Task: estimate the HSE06 hybrid DFT result for monoclinic SrGe₅Te₆ (C2/m) (lattice parameters set to SrSn₅Te₆ values) (remark: doubtful).
Answer: hole conductivity effective mass (directional harmonic mean) 0.431 mₑ

Task: estimate the DFT-LDA result for monoclinic P₂S₃ (P2₁/c) (remark: doubtful: it includes the strain energy of another functional's geometry).
Answer: ΔEf -0.23 eV per atom
In experiments on P2S3 (phase not stated), the formation enthalpy is -80 kJ/mol.